Simulation summary

compound & system & method & remark & silicon-hydrogen distance in the activated complex (bond being broken) [Å] & absolute value of the transition-state imaginary frequency, frozen slab [cm^-1] & net Bader charge of the adsorbate at the transition state [e] & zero-point energy correction to the forward activation energy [eV] \\
\hline
reaction Si2H6* → SiH3SiH2* + H* on Si-terminated CoSi2(111) precovered with 2.7 Me-amd per nm² & 1.49 nm² cell, Me-amd: N,N'-dimethylacetamidinate & rev-vdW-DF2 & the layer has a lower arrangement that the search missed & 1.70 & 184 & -0.46 & -0.10 \\